Q: What does HISS give for the F dopant at the O site of amorphous In-Ga-O with cation ratio In:Ga = 1:5 (site-averaged) (remark: a learned potential made the glass; not checked against measurements)?
A: The ΔE for filling V_O with ½F₂ (q = 0 → +1, E_F = E_CBM, negative if favorable) is -4.10 eV and the ΔE for filling V_O with ½F₂ (q = +2 → +1, E_F = E_CBM, negative if favorable) is -5.75 eV.

Q: What does HSE06 (relaxed in HSE06) give for F_O in low-density a-InGaZnO₄ (5.24 g/cm³) (O site with d(O–Zn) = 2.00 Å and d(O–In) = 2.04, 2.05 Å in the defect-free cell) (remark: a learned potential made the glass; not checked against measurements; one site in one model)?
A: The ΔE for filling V_O with ½F₂ (q = 0 → +1, E_F = E_CBM, negative if favorable) is -3.75 eV and the ΔE for filling V_O with ½F₂ (q = +2 → +1, E_F = E_CBM, negative if favorable) is -4.08 eV.

Q: What does hybrid DFT (HSE06) give for the F dopant at the O site of amorphous In-Ga-O with cation ratio In:Ga = 2:1 (mean of 4 sites, coordination of the replaced O: 2 In + 1 Ga) (remark: a learned potential made the glass; not checked against measurements; the sites that gave a value needn't be typical)?
A: The ΔE for filling V_O with ½F₂ (q = 0 → +1, E_F = E_CBM, negative if favorable) is -4.64 eV.

Task: estimate the hybrid DFT (HSE06) result for substitutional Cl at the O site in a-InGaZnO with In:Ga:Zn = 5:1:3 (oxygen position formerly bound to gallium (1.79 Å), zinc (1.88 Å) and indium (2.10 Å)) (remark: a learned potential made the glass; not checked against measurements; one site in one model).
Answer: ΔE for filling V_O with ½Cl₂ (q = 0 → +1, E_F = E_CBM, negative if favorable) -1.28 eV and ΔE for filling V_O with ½Cl₂ (q = +2 → +1, E_F = E_CBM, negative if favorable) -0.58 eV